Crystal	Case	Method	Remark	Result
bilayer of GaSe-type Ga2SSe (Se-Ga-Ga-S from the bottom) on H-MoTe2 in AbA CaaC stacking	stacking order: bottom → top, anions: uppercase, in-plane lattices: strained to match	optB86b-vdW	not checked against measurements	computed band gap Eg 0.97 eV
yttrium and scandium co-doped monoclinic HfO₂ (P21/c) on 6.25% and 6.25% of cation sites respectively, with 3.12% of O sites vacant for charge compensation	unstressed, disorder represented by a single Hf₂₈Y₂Sc₂O₆₂ quasirandom cell	HSE06 on r2SCAN+rVV10 geometries	not checked against measurements	computed band gap Eg (counting any defect levels) 5.44 eV
antiparallel ZrSe₂ homobilayer with the stacking sequence AbC AcB	stacking written from the bottom layer up, anion sites capitalized	HSE06 on r2SCAN+rVV10 geometries	not checked against measurements	computed band gap Eg 1.13 eV
wurtzite-type GaN with gadolinium substituted on 8.33% of the cation sites	(0001) film, -3% epitaxial strain, one Ga₄₄Gd₄N₄₈ SQS supercell	HSE06 on r2SCAN+rVV10 geometries	this method missed its lab check; 4f levels left out	computed band gap Eg (counting any defect levels) 3.30 eV
polar orthorhombic (Pca21) Hf₀.₅Zr₀.₅O₂ with Sc on 6.25% of the cation sites and compensating vacancies on 1.56% of the O sites	(001) layer, -3% biaxial strain, one quasi-random Hf₁₅Zr₁₅Sc₂O₆₃ structure, lowest polarization-inversion path found with no constraint on the path, 32 formula units	HSE06 on r2SCAN+rVV10 geometries	-	computed band gap Eg (at the transition state) 4.94 eV
rutile TiO2 with 2 Ga for Ti and 1 O vacancy in 8 formula units	lowest arrangement found, (110) film at +2% biaxial strain, space group P1	r2SCAN+rVV10	not checked against measurements; for one orientation of the dopants	computed band gap Eg 2.50 eV
cubic (B1) Al₀.₇₅Sc₀.₂₅N with 2.08% cation-site Zn and 2.08% anion-site O substitution	unstressed, disorder represented by a single Al₃₅Sc₁₂ZnN₄₇O quasirandom cell	HSE06 on r2SCAN+rVV10 geometries	this method missed its lab check	computed band gap Eg (counting any defect levels) 3.10 eV
GaN in the wurtzite structure	(0001) layer, +1% biaxial strain, lowest polarization-inversion path found with no constraint on the path, 48 formula units	HSE06 on r2SCAN+rVV10 geometries	-	computed band gap Eg (at the transition state) 3.02 eV
TiO₂:Al,Li (rutile, 1 Al_Ti + 1 Li_i in 8 f.u.)	most stable of the configurations tested, unstressed, P1 space group	HSE06 on r2SCAN+rVV10 geometries	not checked against measurements	computed band gap Eg 3.72 eV
Pca2₁ Hf₀.₅Zr₀.₅O₂ with 6.25% Ti on the cation sites	unstressed, disorder represented by a single Hf₁₅Zr₁₅Ti₂O₆₄ quasirandom cell	HSE06 on r2SCAN+rVV10 geometries	not checked against measurements	computed band gap Eg (counting any defect levels) 4.68 eV
rutile-type TiO₂ with 1 La on the Ti sublattice and 1 F on the O sublattice per 8-formula-unit cell	most stable of the configurations tested, unstressed, P1 space group	DD-PBE0 on r2SCAN+rVV10 geometries	not checked against measurements; the rutile cell is partly reconstructed	computed band gap Eg 4.29 eV
monolayer NbOBr₂ in the NbOI₂ structure	polar initial guess, then relaxed	HSE06 on r2SCAN+rVV10 geometries	not checked against measurements	computed band gap Eg 1.82 eV
rutile TiO2 with 4 Ce for Ti in 8 formula units	one quasi-random cell, stress-free, space group P1	LDA	not checked against measurements; the rutile cell is partly reconstructed	computed band gap Eg 1.64 eV
wurtzite GaN with 25% Sc on the cation sublattice, the Sc atoms filling neighboring basal planes in turn	σ = 0, Ga₃₆Sc₁₂N₄₈ supercell	HSE	this method missed its lab check	computed band gap Eg (counting any defect levels) 3.36 eV
La,Al-codoped t-ZrO₂ (P42/nmc) with 3.12% La and 3.12% Al on the cation sublattice and 1.56% of O sites vacant for charge compensation	unstressed, disorder represented by a single Zr₃₀LaAlO₆₃ quasirandom cell	HSE	not checked against measurements; the tetragonal cell is distorted, and is tetragonal only on average	computed band gap Eg (counting any defect levels) 5.58 eV
polar orthorhombic ZrO₂ (space group Pca2_1) with compensating V_O on 1.56% of O sites and La on 6.25% of cation sites, the dopants filling adjacent cation planes normal to the b axis in turn	σ = 0, Zr₃₀La₂O₆₃ supercell	HSE06 on r2SCAN+rVV10 geometries	not checked against measurements	computed band gap Eg (counting any defect levels) 4.94 eV